DFT-LDA predicts that CaHfSi2 (Amm2) (remark: without LO-TO splitting) has a highest Γ-point phonon frequency of 401 cm-1. MACE-MPA-0 (machine-learned potential) gives PtCuSn2 (Pnnm) (remark: without LO-TO splitting) a highest Γ-point phonon frequency of 210 cm-1. DFT-LDA predicts that Cd2Hg3ZnTe6 (Cm) (remark: without LO-TO splitting) has a highest Γ-point phonon frequency of 184 cm-1. DFT (PBE) gives CoNiGeSi (Pmm2) (remark: without LO-TO splitting) a highest Γ-point phonon frequency of 358 cm-1. MACE-MPA-0 (machine-learned potential) predicts that Li2TaNbO6 (Amm2) (remark: without LO-TO splitting) has a highest Γ-point phonon frequency of 821 cm-1. PET-OMat-S (machine-learned potential) predicts that FeCoNi (Imm2) (remark: without LO-TO splitting) has a highest Γ-point phonon frequency of 255 cm-1. PET-OMAD-S (machine-learned potential) gives ordered NbAs1.5P0.5 (Cm) (remark: without LO-TO splitting) a highest Γ-point phonon frequency of 335 cm-1. SevenNet-l3i5 (machine-learned potential) predicts that KAgBr2 (P-3m1) (remark: without LO-TO splitting) has a highest Γ-point phonon frequency of 131 cm-1. PET-MAD-S 1.6 (machine-learned potential) predicts that InBP2 (R3m) (remark: without LO-TO splitting) has a highest Γ-point phonon frequency of 718 cm-1. MACE-MPA-0 (machine-learned potential) predicts that Ti2IrNiSi2 (Pmn21) (remark: without LO-TO splitting) has a highest Γ-point phonon frequency of 401 cm-1. PET-OMat-S (machine-learned potential) predicts that LaMnRuSi2 (I-4m2) (remark: without LO-TO splitting) has a highest Γ-point phonon frequency of 357 cm-1. PBE+D3(BJ) gives PbSiCS (R3m) (remark: without LO-TO splitting) a highest Γ-point phonon frequency of 970 cm-1. PET-OMat-S (machine-learned potential) gives NiAl7 (P-6m2) (remark: without LO-TO splitting) a highest Γ-point phonon frequency of 338 cm-1. DFT (PBEsol) predicts that Ga2AlAsSb2 (P3m1) (remark: without LO-TO splitting) has a highest Γ-point phonon frequency of 352 cm-1. SevenNet-0 (machine-learned potential) predicts that RhIrO4 (Cmmm) (remark: without LO-TO splitting) has a highest Γ-point phonon frequency of 675 cm-1. PET-OMat-S (machine-learned potential) predicts that ordered NiS0.5Se0.5 (P-6m2) (remark: without LO-TO splitting) has a highest Γ-point phonon frequency of 224 cm-1.